Computed values

Compound  Symmetry  Case  Functional  Theoretical gap between filled and empty levels [eV]
GeCSi10  P1  P substituting for Si (site 7 of 10), 1 in 30  revTPSS  0.000
LaP5  P21/m  -  PBE  0.000